DFT results

Formula & Symmetry & Case & Theory & Remark & Result \\
\hline
cubic InP & F$\bar{4}$3m, No. 216 & aluminum interstitial defect & r²SCAN+rVV10 & the spin is unsure; a lower state may be missing & unpaired electrons (charge +3) 0.0; unpaired electrons (charge +2) 1; unpaired electrons (charge +1) 0.0; local moment on the Al atom (charge +2, in its PAW sphere) 0.14 μB \\
ferroelectric LiTaO$_{3}$ & - & substitutional lanthanum impurity at the tantalum site & r2SCAN & - & unpaired electrons (charge +4) 0.0; unpaired electrons (charge +2) 0.0; unpaired electrons (charge -1) 1; unpaired electrons (charge -2) 0.0 \\
Cu$_{2}$O & Pn$\bar{3}$m, No. 224 & nickel interstitial defect & r2SCAN & a lower state may be missing & unpaired electrons (charge +1) 1; unpaired electrons (charge 0) 0.0; local moment on the Ni atom (charge +1, in its PAW sphere) 0.58 μB \\
HfZrO4 & P21 & Y on Zr's site, an ordered alloy & r2SCAN & - & unpaired electrons (charge +1) 0.0; unpaired electrons (charge 0) 1; unpaired electrons (charge -1) 0.0 \\
tetragonal HfO$_{2}$ & - & substitutional boron impurity at the hafnium site & r2SCAN & - & unpaired electrons (charge +3) 0.0; unpaired electrons (charge +2) 1; unpaired electrons (charge +1) 0.0; unpaired electrons (charge -1) 0.0 \\
alpha-AlF$_{3}$ & R$\bar{3}$c, No. 167 & substitutional tin impurity at the aluminum site & r2SCAN & - & unpaired electrons (charge +1) 0.0; unpaired electrons (charge 0) 1; unpaired electrons (charge -1) 0.0; local moment on the Sn atom (charge 0, in its PAW sphere) 0.48 μB \\
B-Ta$_{2}$O$_{5}$ & - & fluorine interstitial defect & r2SCAN & the spin is unsure; a lower state may be missing; the guest may have taken a host atom's site & unpaired electrons (charge +3) 0.0; unpaired electrons (charge +2) 1; unpaired electrons (charge +1) 0.0; local moment on the F atom (charge +2, in its PAW sphere) 0.00 μB \\
3C-SiC & F-43m & Hf on C's site & r2SCAN & the spin is unsure & unpaired electrons (charge +4) 0.0; unpaired electrons (charge +3) 1; unpaired electrons (charge +2) 0.0; unpaired electrons (charge +1) 1; unpaired electrons (charge 0) 0.0; local moment on the Hf atom (charge +3, in its PAW sphere) 0.30 μB \\
WO$_{3}$ & P2$_{1}$/c, No. 14 & substitutional tin impurity at the tungsten site & r2SCAN & - & unpaired electrons (charge +2) 0.0; unpaired electrons (charge +1) 1; unpaired electrons (charge 0) 0.0; unpaired electrons (charge -2) 0.0 \\
2H-MoS$_{2}$ & - & substitutional rhenium impurity at the molybdenum site & r²SCAN+rVV10 & the spin is unsure & unpaired electrons (charge +1) 0.0; unpaired electrons (charge 0) 1; unpaired electrons (charge -1) 0.0; local moment on the Re atom (charge 0, in its PAW sphere) 0.47 μB \\
BN & F-43m & Cl on N's site & r2SCAN & - & unpaired electrons (charge +2) 0.0; unpaired electrons (charge +1) 1; unpaired electrons (charge 0) 0.0; unpaired electrons (charge -1) 1; unpaired electrons (charge -2) 0.0; local moment on the Cl atom (charge +1, in its PAW sphere) 0.02 μB \\
ceria (CeO2) & Fm-3m & W on Ce's site & r2SCAN & the spin is unsure & unpaired electrons (charge +2) 0.0; unpaired electrons (charge +1) 1 \\
ZrO2 & Pca21 & interstitial Mg & r2SCAN & a lower state may be missing & unpaired electrons (charge +2) 0.0; unpaired electrons (charge +1) 1; unpaired electrons (charge 0) 0.0 \\
B-Nb$_{2}$O$_{5}$ & - & substitutional titanium impurity at the niobium site & r2SCAN & - & unpaired electrons (charge +3) 0.0; unpaired electrons (charge +2) 1; unpaired electrons (charge -1) 0.0; local moment on the Ti atom (charge +2, in its PAW sphere) -0.03 μB \\
ZnInGaO$_{4}$ & R3m, No. 160 & substitutional barium impurity at the gallium site & r2SCAN & - & unpaired electrons (charge 0) 1; unpaired electrons (charge -1) 0.0 \\
YAl3N4 & Cm & Ti on Y's site, an ordered alloy & r2SCAN & - & unpaired electrons (charge +1) 0.0; unpaired electrons (charge 0) 1 \\